Simulation summary

hydroxylated α-Al2O3(0001) slab bearing 15.3 bridging OH per square nanometer of surface, loss peak (mostly the O-H stretch of OH bonded to Hf; the lower in wavenumber of 2 such) in the infrared difference spectrum (after less before, reacting groups only, field normal to the surface, 20 cm-1 line width) of the step O-H* + O-Hf(OH)3* → (O)2Hf(OH)2* + H2O (earlier: HfCl4 binds at O-H and loses Cl as HCl, then H2O replaces the grafted group's Cl with OH, releasing HCl (three times)), supercell cross-section 1.4 nm²; r2SCAN+rVV10 (remark: not checked against measurements; the product may have lower forms); integrated IR intensity of a single line as high as the loss peak, per cell: 9.5 km/mol
clean Mo(110), loss peak (mostly the rock of CH3 bonded to N) in the infrared difference spectrum (after less before, reacting groups only, field normal to the surface, 20 cm-1 line width) of the step NMe2* + H* → HNMe2 (earlier: HNMe2 dissociates at a bond to H), supercell cross-section 1.1 nm²; r2SCAN+rVV10 (remark: not checked against measurements; the product may have lower forms); integrated IR intensity of a single line as high as the loss peak, per cell: 6.2 km/mol
α-cristobalite SiO2(101) with 4.9 single silanols per nm², loss peak (mostly the O-H stretch of weakly hydrogen-bonded OH bonded to Si; the higher in wavenumber of 2 such) in the infrared difference spectrum (after less before, reacting groups only, field normal to the surface, 20 cm-1 line width) of the step O-H* + SiH3(NiPr2) → O-SiH3* + HNiPr2, 1.6 nm² cell; r2SCAN+rVV10 (remark: not checked against measurements; the product may have lower forms); integrated IR intensity of a single line as high as the loss peak, per cell: 6.8 km/mol
β-Si3N4(0001) with 6.0 NH2/nm² and 6.0 NH/nm², loss peak (mostly the antisymmetric N-H stretch of weakly hydrogen-bonded NH2 bonded to Hf and Si) in the infrared difference spectrum (after less before, reacting groups only, field normal to the surface, 20 cm-1 line width) of the step N-HfCl2(NH2)* + NH3 → N-HfCl(NH2)2* + HCl (earlier: HfCl4 binds at N-H and loses Cl as HCl, then NH3 replaces the grafted group's Cl with NH2, releasing HCl), supercell cross-section 1.5 nm²; r2SCAN+rVV10 (remark: not checked against measurements; the product may have lower forms); integrated IR intensity of a single line as high as the loss peak, per cell: 5.0 km/mol
Si0.5Ge0.5(100), dimers OH-terminated on Si and H-terminated on Ge, alternating sides along the row, loss peak (mostly the O-H stretch of OH bonded to Si) in the infrared difference spectrum (after less before, reacting groups only, field normal to the surface, 20 cm-1 line width) of the step O-H* + Hf(NMe2)4 → O-Hf(NMe2)3* + HNMe2, supercell cross-section 1.2 nm²; r2SCAN+rVV10 (remark: not checked against measurements; one random arrangement of the alloy; the product may have lower forms); integrated IR intensity of a single line as high as the loss peak, per cell: 33 km/mol
hydroxylated (-111) face of monoclinic-phase HfO2 with singly coordinated OH at 2.3 nm⁻² and bridging OH at 2.3 nm⁻², loss peak (mostly the O-H stretch of OH bonded to Hf) in the infrared difference spectrum (after less before, reacting groups only, field normal to the surface, 20 cm-1 line width) of the step O-H* + Si(nPr)Cl3 → O-Si(nPr)Cl2* + HCl, supercell cross-section 1.3 nm²; r2SCAN+rVV10 (remark: not checked against measurements; the product may have lower forms); integrated IR intensity of a single line as high as the loss peak, per cell: 13 km/mol
bare Ru(0001), loss peak (mostly the C-H stretch of CH3 bonded to N; the higher in wavenumber of 2 such) in the infrared difference spectrum (after less before, reacting groups only, field normal to the surface, 20 cm-1 line width) of the step SiMe3* → SiMe2* + Me* (earlier: SiMe3(NMe2) dissociates at its bond to NMe2), 1.0 nm² cell; r2SCAN+rVV10 (remark: not checked against measurements; the product may have lower forms); integrated IR intensity of a single line as high as the loss peak, per cell: 22 km/mol
(0001)-oriented hexagonal La2O3 with a hydroxylated surface (OH coverage: 10.0 nm⁻²), loss peak (mostly the O-H stretch of OH bonded to three La) in the infrared difference spectrum (after less before, reacting groups only, field normal to the surface, 20 cm-1 line width) of the step O-H* + MoO2Cl2 → O-MoO2Cl* + HCl, supercell cross-section 1.2 nm²; r2SCAN+rVV10 (remark: not checked against measurements; one of several forms of this termination; the product may have lower forms); integrated IR intensity of a single line as high as the loss peak, per cell: 9.4 km/mol